Computed values

| Compound | System | Theory | Remark | A(¹¹⁵In) principal value (smallest in magnitude) [MHz] | Indium-115 hyperfine tensor eigenvalue with the second-largest absolute value [MHz] | Largest-magnitude principal component of the indium-115 hyperfine interaction [MHz] |
|---|---|---|---|---|---|---|
| bixbyite In₂O₃ | O-site C (C_O), charge +3, spin 1/2, about C1 symmetry, nucleus: In with 5 O at 2.09 to 2.18 Å, 4.19 Å from the atom with the most spin | DFT-HSE06 | this charge is never the stable one; the isotropic part lacks core polarization | 54.3 | 54.5 | 60.5 |